Calculated properties

Co3Fe3Pd2 (space group Fmmm) / DFT (PBEsol) / net spin moment 1.72 μB/atom
AgAu2Sb (space group P4/mmm), same cell size and shape as InAu2Sb / DFT-LDA (remark: doubtful) / electronic density of states near the Fermi level (within about 0.2 eV) 0.371 states/eV per atom / Fermi-surface average of v_F 10.13 10⁵ m/s
AgCuF2Pb2S2 (space group P-4m2) / r2SCAN meta-GGA / electron effective mass 0.77 m0
CaSb4 (space group P21/c) / HSEsol / electron effective mass 0.40 m0
Ga2SeTe3Zn (space group P1), P1 configuration, 42% heteroatomic pairs / PBEsol+D3(BJ) (remark: doubtful: it includes the strain energy of another functional's geometry) / relative energy taking the P1 atomic ordering with 50% unlike-species pairs as zero 2.872 meV atom⁻¹
CdPb3S2Se2 (space group R3m) / GW (G0W0 from r²SCAN) / theoretical min. direct gap 1.030 eV
Rh5Al3 (space group Cmmm) / DFT (PBEsol) / lowest Γ-point phonon frequency excluding acoustic modes (imaginary reported as negative) -40.47 1/cm
Mo4Ta3 (space group I4mm) / rSCAN / electronic density of states near the Fermi level (within about 0.2 eV) 0.543 states/eV per atom
Ag2GaLa4Zn (space group R-3m) / SevenNet-l3i5 (machine-learned potential) (remark: without LO-TO splitting) / highest-frequency Γ mode without LO–TO splitting 97 1/cm
In2GaAlN4 (space group P3m1) / B3PW91 / theoretical min. direct gap 1.851 eV
Bi3GaSnZn (space group Imm2) / PET-OMAD-S (machine-learned potential) (remark: without LO-TO splitting) / highest-frequency Γ mode without LO–TO splitting 172 1/cm
SrPd3Au2 (space group P6/mmm) / DFT (PBEsol) / volume per atom 19.1 A^3/atom
ZrMn2Pd9 (space group P4/mmm), -1.2% uniaxial strain along [100] / r2SCAN meta-GGA / net spin moment 0.77 μB/atom
Mo3Nb4V2 (space group P-3m1), (0001) plane strained biaxially by -2% / r2SCAN meta-GGA / lattice parameter a 4.437 Å / lattice parameter c 8.443 Å / mass density 8.783 g/cm³ / mean nearest-neighbour distance 2.711 Å / shortest center-to-vertex distance in the Nb coordination polyhedron 2.700 Å / d_max from Nb to its first coordination shell 2.874 Å
Ni6SiGe (space group P4/mmm), P4/mmm order with 67% unlike pairs / DFT (PBEsol) / energy relative to the Fm-3m ordering -3.510 meV atom⁻¹
La6Cu2ZnAg3 (space group I4mm) / DFT (PBEsol) / volume per atom 25.1 A^3/atom
CLiSc2Sn (space group P4/mmm) / PET-OMAD-S (machine-learned potential) / volume per atom 17.0 A^3/atom
AuSb2Si4 (space group C2/m), (001) plane strained biaxially by +2% / r2SCAN meta-GGA / volume per atom 22.4 A^3/atom
AlNi12Si3 (space group P4/mmm) / DFT-LDA / volume per atom 10.2 A^3/atom
C2H3AgClN (space group P21/m), at 1.5 GPa / GLLB-SC / theoretical energy gap 5.41 eV
HfIrSi (space group P-62m) / r2SCAN meta-GGA / volume per atom 15.6 A^3/atom
Nb5Ir4Pd (space group P4/mmm), +2% uniaxial strain along [001] / optB88-vdW / electronic density of states near the Fermi level (within about 0.2 eV) 0.860 states/eV per atom
AlCuSe3Zn (space group Cm) / MACE-MPA-0 (machine-learned potential) / E_form -0.62 eV per atom
CMn2Sb (space group P63/mmc) / AM05 / E_form 0.11 eV per atom
Ta5Ti2 (space group R-3m), +1% [11-20] uniaxial strain / r2SCAN meta-GGA / lattice parameter c 19.91 Å / mass density 13.30 g/cm³ / mean nearest-neighbour distance 2.812 Å / shortest center-to-vertex distance in the Ti coordination polyhedron 2.790 Å / d_max from Ti to its first coordination shell 2.887 Å / mean ε_trans -0.379 %
KRb5Ag2Br4 (space group C2/m) / r2SCAN meta-GGA / B_0 12 GPa
Cd2Hg3S2Te3 (space group Cm) / Stillinger-Weber (force field) / volume per atom 29.9 A^3/atom
Ag3Nb5 (space group Cmm2), same cell size and shape as W5Ag3 / MS0 / electronic density of states near the Fermi level (within about 0.2 eV) 0.735 states/eV per atom
Cr2Au3Cu (space group P4/mmm) / DFT (PBEsol) (remark: not the ground state) / volume per atom 15.3 A^3/atom
Pb2SSe2Zn (space group Cmc21) / r²SCAN+rVV10 (remark: doubtful: it includes the strain energy of another functional's geometry) / E_form -0.68 eV per atom
Br2I2Li2Zn (space group P1) / r²SCANh / theoretical min. direct gap 4.613 eV
H6KMnNa (space group P4/nmm) / DFT (PBEsol) / net spin moment 0.33 μB/atom